Compound & Case & Theory & Remark & Result \\
\hline
reaction dmbd* → CH3C(CH)C(CH2)CH3* + H* on Ru(10-11) & dmbd: 2,3-dimethylbutadiene & harmonic transition-state theory on optB88-vdW//rev-vdW-DF2 & the same calculation in rev-vdW-DF2 missed its lab check on barriers & decadic logarithm of the forward rate coefficient in s⁻¹ at 200 °C 9.9; decadic logarithm of the forward rate coefficient in s⁻¹ at 300 °C 10.5; decadic logarithm of the forward rate coefficient in s⁻¹ at 400 °C 11.0; log10 of the reverse rate constant in s⁻¹ at 300 °C, per site at unit coverages 6.6; log10 of the reaction probability per incident gas molecule at 300 °C 0.0 \\
the reaction Mo((CH3)3CN)* → Mo* + (CH3)3CN* on Mo(110) precovered with 10.7 O per nm² & 1.12 nm² cell & harmonic transition-state theory on optB88-vdW//rev-vdW-DF2 & the same calculation in rev-vdW-DF2 missed its lab check on clean surfaces' barriers; the layer rearranges into a higher form than its reference, and a lower one may exist; the layer has a lower arrangement that the search missed; no saddle, and the path may rise further & decadic logarithm of the forward rate coefficient in s⁻¹ at 200 °C 8.8; decadic logarithm of the forward rate coefficient in s⁻¹ at 300 °C 9.3; decadic logarithm of the forward rate coefficient in s⁻¹ at 400 °C 9.7 \\
the reaction MoI* → Mo* + I* on Mo/N-terminated β-Mo2N(001) & - & harmonic transition-state theory on r²SCAN+rVV10//rev-vdW-DF2 & the same calculation in rev-vdW-DF2 missed its lab check on barriers & decadic logarithm of the forward rate coefficient in s⁻¹ at 200 °C 10.8; decadic logarithm of the forward rate coefficient in s⁻¹ at 300 °C 11.1; decadic logarithm of the forward rate coefficient in s⁻¹ at 400 °C 11.3; log10 of the reverse rate constant in s⁻¹ at 300 °C, per site at unit coverages 10.6 \\
surface reaction Rh(CH2CHCH2)* + O* ⟶ Rh(CH2CHCH)* + OH* on the Rh(111) slab & - & harmonic transition-state theory on RPBE//rev-vdW-DF2 & - & log10(kf/s⁻¹) at 200 °C, per site at unit coverages -3.6; log10(kf/s⁻¹) at 300 °C, per site at unit coverages -0.8; log10(kf/s⁻¹) at 400 °C, per site at unit coverages 1.2; log10 of the reverse rate constant in s⁻¹ at 300 °C, per site at unit coverages 4.8 \\
surface reaction cyclo[CH(O)CH2CH2CHCHCH2CH2CH](ads) → cyclo[CCH2CH2CHCH(O)CH2CH2CH](ads) + H(ads) on Ir(211) & - & harmonic transition-state theory on rev-vdW-DF2 & this method missed its lab check on barriers & decadic logarithm of the forward rate coefficient in s⁻¹ at 200 °C 12.9; decadic logarithm of the forward rate coefficient in s⁻¹ at 300 °C 13.0; decadic logarithm of the forward rate coefficient in s⁻¹ at 400 °C 13.0; log10 of the reverse rate constant in s⁻¹ at 300 °C, per site at unit coverages 6.2 \\
dissociation of adsorbed Si3H8 into SiH3SiHSiH3* and H* on Si-terminated t-WSi2(112) (tetragonal) & - & harmonic transition-state theory on rev-vdW-DF2 & this method missed its lab check on barriers & decadic logarithm of the forward rate coefficient in s⁻¹ at 200 °C 9.5; decadic logarithm of the forward rate coefficient in s⁻¹ at 300 °C 9.9; decadic logarithm of the forward rate coefficient in s⁻¹ at 400 °C 10.3; log10 of the reverse rate constant in s⁻¹ at 300 °C, per site at unit coverages -1.1; log10 of the reaction probability per incident gas molecule at 300 °C -2.1 \\
surface reaction CH2N_ads → HCN_ads + H_ads on C54-type TiSi2(131) terminated by both Si and Ti atoms (axis convention a < b < c) & - & harmonic transition-state theory on r²SCAN+rVV10//rev-vdW-DF2 & the same calculation in rev-vdW-DF2 missed its lab check on barriers & decadic logarithm of the forward rate coefficient in s⁻¹ at 200 °C 0.6; decadic logarithm of the forward rate coefficient in s⁻¹ at 300 °C 2.7; decadic logarithm of the forward rate coefficient in s⁻¹ at 400 °C 4.3 \\
CH3CH* → CH3C* + H* on Cu(111) & - & harmonic transition-state theory on RPBE//rev-vdW-DF2 & - & decadic logarithm of the forward rate coefficient in s⁻¹ at 200 °C 5.6; decadic logarithm of the forward rate coefficient in s⁻¹ at 300 °C 6.9; decadic logarithm of the forward rate coefficient in s⁻¹ at 400 °C 7.8; log10 of the reverse rate constant in s⁻¹ at 300 °C, per site at unit coverages 7.6 \\
reaction Cu(hfac)2* → Cu(CF3C(O)CC(CF3)O)(hfac)* + H* on Al-terminated θ-CuAl2(001) precovered with 3.8 CH3 per nm² & 1.83 nm² cell, hfac: hexafluoroacetylacetonate & harmonic transition-state theory on r²SCAN+rVV10//rev-vdW-DF2 & the same calculation in rev-vdW-DF2 missed its lab check on clean surfaces' barriers; the surface itself rearranges; it may split as it lands; the search may have missed a lower arrangement of the layer; may be too fast, as any rise to the separated fragments isn't counted & decadic logarithm of the forward rate coefficient in s⁻¹ at 200 °C -13.2; decadic logarithm of the forward rate coefficient in s⁻¹ at 300 °C -8.6; decadic logarithm of the forward rate coefficient in s⁻¹ at 400 °C -5.3 \\
Ti(CH2)_ads → Ti_ads + CH2_ads step on the Al-terminated Al3Ti(110) surface & - & harmonic transition-state theory on r²SCAN+rVV10//rev-vdW-DF2 & the same calculation in rev-vdW-DF2 missed its lab check on barriers; the program warned about an electronic state & decadic logarithm of the forward rate coefficient in s⁻¹ at 200 °C 5.5; decadic logarithm of the forward rate coefficient in s⁻¹ at 300 °C 6.8; decadic logarithm of the forward rate coefficient in s⁻¹ at 400 °C 7.7; log10 of the reverse rate constant in s⁻¹ at 300 °C, per site at unit coverages 11.4 \\
RuF3* dissociation to RuF2* + F* over the Ru/Si-terminated CsCl-type RuSi(110) slab & - & harmonic transition-state theory on RPBE//rev-vdW-DF2 & - & decadic logarithm of the forward rate coefficient in s⁻¹ at 200 °C 11.6; decadic logarithm of the forward rate coefficient in s⁻¹ at 300 °C 11.9; decadic logarithm of the forward rate coefficient in s⁻¹ at 400 °C 12.1; log10 of the reverse rate constant in s⁻¹ at 300 °C, per site at unit coverages 7.5 \\